Within PBEsol+U, a (10-10) slab of dititanium oxide (approximately 10 Å thick, with Ag on the outermost Ti sites) is found to have a N(E) within ~0.2 eV of E_F of 0.684 states/eV per atom.

Sb2InP3 (space group P-6m2, #187) was studied in r²SCAN+D3(BJ) (remark: doubtful), where its N(E) within ~0.2 eV of E_F equals 0.318 states/eV per atom.

Within rSCAN, bct tin (space group I4/mmm, #139) is found to have a N(E) within ~0.2 eV of E_F of 0.508 states/eV per atom and an avg. Fermi velocity v_F of 15.94 10⁵ m/s.

a (100)-oriented FeLaSi surface (space group P4/nmm, #129) (8.1 Å thin film) was studied in r²SCAN+rVV10, where its N(E) within ~0.2 eV of E_F equals 1.115 states/eV per atom.

An atomically thin sheet of niobium diselenide (space group P63/mmc, #194) (3-layer slab) was studied in PBE+D3(BJ), where its N(E) within ~0.2 eV of E_F equals 0.862 states/eV per atom.

An atomically thin sheet of FeCa2O3Cl (space group P4/nmm, #129) (1 monolayer) was studied in PBE+D3(BJ), where its N(E) within ~0.2 eV of E_F equals 0.375 states/eV per atom, its spin polarisation near the Fermi level equals -71.92 % and its largest on-site spin moment equals 3.421 μ_B.

A (001) slab of AlPt (film thickness ~7 Å) was studied in DFT-LDA, where its N(E) within ~0.2 eV of E_F equals 0.324 states/eV per atom.

Pd5ScI2 (space group I4/mmm, #139) was studied in DFT-LDA, where its N(E) within ~0.2 eV of E_F equals 0.442 states/eV per atom.

a (001)-oriented CrB-type tantalum monoboride surface (4.7 Å thin film) was studied in DFT (PBE), where its N(E) within ~0.2 eV of E_F equals 0.374 states/eV per atom.

Within DFT (PBEsol), Fe2Co5 (space group C2/m) is found to have a N(E) within ~0.2 eV of E_F of 0.949 states/eV per atom, a spin polarisation near the Fermi level of -63.97 % and a largest on-site spin moment of 2.488 μ_B.

a (010)-oriented MoW2Si6 surface (space group Fmmm, #69) (3.9 Å thin film) was studied in DFT (PBE), where its N(E) within ~0.2 eV of E_F equals 1.124 states/eV per atom.

Ti2FeS4 (space group C2/m, #12) was studied in DFT-LDA, where its N(E) within ~0.2 eV of E_F equals 0.517 states/eV per atom.

A (111) slab of platinum (approximately 14 Å thick, with Au on the outermost Pt sites) was studied in DFT (PBEsol), where its N(E) within ~0.2 eV of E_F equals 1.231 states/eV per atom.

Within WC, a (100)-oriented ZrCo2Si2 surface (space group I4/mmm, #139) (5.6 Å thin film) is found to have a N(E) within ~0.2 eV of E_F of 1.052 states/eV per atom.

Within DFT (PBEsol), a (110) slab of cobalt disilicide (film thickness ~11 Å) is found to have a N(E) within ~0.2 eV of E_F of 0.453 states/eV per atom.

a (010)-oriented Mo2WTa3 surface (space group Amm2, #38) (8.0 Å thin film) was studied in r2SCAN meta-GGA, where its N(E) within ~0.2 eV of E_F equals 0.941 states/eV per atom.